Simulation summary

GaAlB2As4 in Amm2 by PET-OMAD-S (machine-learned potential) (remark: without LO-TO splitting) -> highest-frequency Γ mode without LO–TO splitting 596 1/cm
Hf2RuNi in P4/mmm by PET-OMat-S (machine-learned potential) (remark: without LO-TO splitting) -> highest-frequency Γ mode without LO–TO splitting 179 1/cm
SrSnSe2 in Cm by PBEsol (remark: without LO-TO splitting) -> highest-frequency Γ mode without LO–TO splitting 167 1/cm
Ta2Nb7 in C2/m, under biaxial strain of +2% in the (100) plane, other dimensions fixed by PET-MAD-S 1.6 (machine-learned potential) (remark: without LO-TO splitting) -> highest-frequency Γ mode without LO–TO splitting 167 1/cm
Mg2Cd4ZnTe7 in R3m by PET-MAD-S 1.6+D3(BJ) (machine-learned potential) (remark: without LO-TO splitting) -> highest-frequency Γ mode without LO–TO splitting 291 1/cm
La3As2O in Immm by SevenNet-0 (machine-learned potential) (remark: without LO-TO splitting) -> highest-frequency Γ mode without LO–TO splitting 186 1/cm
Ca4Pd4MgZn in C2/m by r²SCAN (remark: without LO-TO splitting) -> highest-frequency Γ mode without LO–TO splitting 291 1/cm
In5Ga2As7 in I-4m2 by r²SCAN (remark: without LO-TO splitting) -> highest-frequency Γ mode without LO–TO splitting 254 1/cm
Ca2HfS4 in I4/mmm by PBEsol (remark: without LO-TO splitting) -> highest-frequency Γ mode without LO–TO splitting 418 1/cm
CaAu2Ge2 in I4/mmm by PBEsol+D3(BJ) (remark: without LO-TO splitting) -> highest-frequency Γ mode without LO–TO splitting 275 1/cm
GaSCl in P21/m by LDA (remark: without LO-TO splitting) -> highest-frequency Γ mode without LO–TO splitting 432 1/cm
Cu3Ti in Fm-3m by PET-OMat-S (machine-learned potential) (remark: without LO-TO splitting) -> highest-frequency Γ mode without LO–TO splitting 264 1/cm